DD-r2SCAN predicts that a substitutional Ga impurity at the Si site complexed with the C self-interstitial in 4H-silicon carbide (minimum-energy configuration at every charge state) (remark: not checked against measurements) has a lowest principal value of the elastic dipole (positive if it expands the crystal) (charge 0) of 13.2 eV, a middle principal value of the elastic dipole (positive if it expands the crystal) (charge 0) of 16.8 eV and a highest principal value of the elastic dipole (positive if it expands the crystal) (charge 0) of 35.5 eV.
r2SCAN gives a substitutional Si impurity at the La site complexed with a substitutional Y impurity at the La site in hexagonal lanthana (minimum-energy configuration at every charge state) (remark: not checked against measurements) a lowest principal value of the elastic dipole (positive if it expands the crystal) (charge +1, Fermi level at the valence band top) of -19.7 eV, a middle principal value of the elastic dipole (positive if it expands the crystal) (charge +1, Fermi level at the valence band top) of -17.7 eV and a highest principal value of the elastic dipole (positive if it expands the crystal) (charge +1, Fermi level at the valence band top) of 2.1 eV.
r2SCAN gives a La interstitial defect in alpha-quartz germania in P3121 (minimum-energy geometry along the jump path) (remark: a rival form or path lies close; depends on the cell's size; not checked against measurements) a lowest principal value of the elastic dipole (positive if it expands the crystal) (charge +3, Fermi level at the valence band top) of -0.3 eV, a middle principal value of the elastic dipole (positive if it expands the crystal) (charge +3, Fermi level at the valence band top) of 6.1 eV and a highest principal value of the elastic dipole (positive if it expands the crystal) (charge +3, Fermi level at the valence band top) of 12.6 eV.
HSE06 predicts that a substitutional N atom complexed with a substitutional Si atom in germanium (Ge) (minimum-energy configuration at every charge state) has a lowest principal value of the elastic dipole (positive if it expands the crystal) (charge +1, Fermi level at the valence band top) of -14.6 eV, a middle principal value of the elastic dipole (positive if it expands the crystal) (charge +1, Fermi level at the valence band top) of -12.8 eV and a highest principal value of the elastic dipole (positive if it expands the crystal) (charge +1, Fermi level at the valence band top) of -12.8 eV.
DD-r2SCAN gives a substitutional Cl impurity at the O site complexed with a substitutional Cl impurity at the O site in α-aluminum oxide in R-3c (minimum-energy configuration at every charge state) (remark: not checked against measurements) a lowest principal value of the elastic dipole (positive if it expands the crystal) (charge 0) of 40.9 eV, a middle principal value of the elastic dipole (positive if it expands the crystal) (charge 0) of 59.9 eV and a highest principal value of the elastic dipole (positive if it expands the crystal) (charge 0) of 62.3 eV.
DD-r2SCAN predicts that Al on Y's site next to Al on Y's site in cubic Y2O3 in Ia-3 (in its lowest form at each charge) (remark: not checked against measurements) has a lowest principal value of the elastic dipole (positive if it expands the crystal) (charge 0) of -32.9 eV, a middle principal value of the elastic dipole (positive if it expands the crystal) (charge 0) of -26.9 eV and a highest principal value of the elastic dipole (positive if it expands the crystal) (charge 0) of -16.2 eV.
r2SCAN gives a substitutional Ge impurity at the Al site complexed with a substitutional Hf impurity at the Al site in aluminum nitride (AlN) (minimum-energy configuration at every charge state) (remark: not checked against measurements) a lowest principal value of the elastic dipole (positive if it expands the crystal) (charge -1, Fermi level at the valence band top) of 12.1 eV, a middle principal value of the elastic dipole (positive if it expands the crystal) (charge -1, Fermi level at the valence band top) of 23.5 eV and a highest principal value of the elastic dipole (positive if it expands the crystal) (charge -1, Fermi level at the valence band top) of 26.5 eV.
HSE06 gives a substitutional S impurity at the O site complexed with a substitutional W impurity at the Hf site in monoclinic hafnia in P21/c (minimum-energy configuration at every charge state) (remark: the supercell may bias an open shell's anisotropy; not checked against measurements) a lowest principal value of the elastic dipole (positive if it expands the crystal) (charge 0) of -6.5 eV, a middle principal value of the elastic dipole (positive if it expands the crystal) (charge 0) of 3.4 eV and a highest principal value of the elastic dipole (positive if it expands the crystal) (charge 0) of 18.4 eV.